First-principles data

compound & symmetry & system & functional & remark & equilibrium activation energy for diffusion by the Ni vacancy mechanism, relative to its most stable site (Ni-rich limit) [eV] & equilibrium Ea for Ni-vacancy-assisted diffusion from the ground-state site, Si-rich [eV] \\
\hline
dinickel silicide (Ni2Si) & Pnma & Hf impurity, chemical potentials bounded by the elemental phases or spontaneous vacancy formation, competing compounds not considered & DFT (r2SCAN) & this method missed its lab check & 4.13 & 1.90 \\